DFT results

Task: estimate the DD-RSH-CAM result for a substitutional Ga impurity at the Ge site (Ga_Ge) in trigonal K2GeF6 (remark: further charges may be stable).
Answer: (−1/0) acceptor level above the valence band 5.02 eV and (−1/0) acceptor level below the conduction band 8.45 eV

Q: What does r²SCAN with HSE06 band edges give for interstitial O (O_i) in O3-NaRhO2 (remark: further charges may be stable)?
A: The (−1/0) acceptor level above the valence band is 3.00 eV and the (−1/0) acceptor level below the conduction band is 0.22 eV.

Q: What does r2SCAN give for the Be-As pair (Be_B–As_B) in cubic BAs [No. 216]?
A: The (0/+1) donor level above the valence band is 0.85 eV and the (−1/0) acceptor level above the valence band is 1.28 eV.

Task: estimate the r²SCAN with HSE06 band edges result for a Zn-site vacancy (V_Zn) in stannite-type Cu2ZnGeSe4 (remark: further charges may be stable).
Answer: (−1/0) acceptor level above the valence band 0.02 eV, (−1/0) acceptor level below the conduction band 0.78 eV, (−2/−1) double acceptor level above the valence band 0.22 eV and (−2/−1) double acceptor level below the conduction band 0.59 eV

Q: What does r²SCAN with HSE06 band edges give for a substitutional F impurity at the Se site (F_Se) in Mg2Zn3SeS4 [No. 119]?
A: The (0/+1) donor level above the valence band is 2.56 eV, the (0/+1) donor level below the conduction band is 0.97 eV, the (−1/0) acceptor level above the valence band is 3.21 eV and the (−1/0) acceptor level below the conduction band is 0.32 eV.

Task: estimate the DD-RSH-CAM result for a substitutional Ti impurity at the Zr site (Ti_Zr) in HfZrO4 [No. 65].
Answer: (+1/+2) double donor level above the valence band 1.07 eV, (+1/+2) double donor level below the conduction band 5.38 eV, (0/+1) donor level above the valence band 1.55 eV, (0/+1) donor level below the conduction band 4.90 eV, (−1/0) acceptor level above the valence band 3.80 eV and (−1/0) acceptor level below the conduction band 2.65 eV

Q: What does r²SCAN+rVV10 with HSE06 band edges give for a Ge-site vacancy (V_Ge) in Ge4SeS3 [No. 2] (Wyck. 2i, x/a = 0.24, y/b = 0.86, z/c = 0.37)?
A: The (−1/0) acceptor level above the valence band is 0.09 eV, the (−1/0) acceptor level below the conduction band is 1.54 eV, the (−2/−1) double acceptor level above the valence band is 0.17 eV and the (−2/−1) double acceptor level below the conduction band is 1.46 eV.

Q: What does r²SCAN with HSE06 band edges give for interstitial Li (Li_i) in M-LiTa3O8 (remark: further charges may be stable)?
A: The (0/+1) donor level above the valence band is 4.57 eV and the (0/+1) donor level below the conduction band is 0.37 eV.

Q: What does r²SCAN with HSE06 band edges give for a Ga-site vacancy (V_Ga) in Sr3GaN3 [No. 176] (remark: further charges may be stable)?
A: The (+2/+3) triple donor level above the valence band is 0.91 eV and the (+2/+3) triple donor level below the conduction band is 0.51 eV.

Task: estimate the r²SCAN+rVV10 with HSE06 band edges result for a substitutional vanadium impurity at the Sn site in MgBeSn2As4 [No. 82] (2d position, fractional coordinates 0, 0.5, 0.75).
Answer: (0/+1) donor level above the valence band 0.02 eV, (0/+1) donor level below the conduction band 1.25 eV, (−1/0) acceptor level above the valence band 0.35 eV and (−1/0) acceptor level below the conduction band 0.92 eV

Task: estimate the r2SCAN result for an oxygen divacancy (V_O–V_O) in sinoite (Si2N2O).
Answer: (0/+2) transition level above the valence band 0.61 eV, (−1/0) acceptor level above the valence band 4.48 eV and (−2/−1) double acceptor level above the valence band 5.24 eV

Q: What does HSE06 give for a substitutional Nb impurity at the Zr site (Nb_Zr) in Zr2WO4(PO4)2 [No. 60]?
A: The (0/+1) donor level above the valence band is 3.54 eV and the (0/+1) donor level below the conduction band is 1.74 eV.